Calculated properties

triclinic Cu$_3$HgMnSbO$_6$ (space group No. 1), start: r²SCAN+U
functional: spin-polarised G₀W₀@r2SCAN+U (with r2SCAN+U's spin-orbit coupling added)
margin from the conduction edge up to the lowest empty d level by G0W0 from r2SCAN+U with spin-orbit coupling: 0.00 eV